DFT results

Crystal  Space group  Case  Method  Result
LiF  Fm-3m  neutral F vacancy, 32-atom cell, Li-rich  DFT (PBE)  defect formation energy 1.04 eV
O₂Zr  -  (100)-oriented film, about 9 Å thick, with hafnium in place of the outermost zirconium  WC  ionization potential 5.10 eV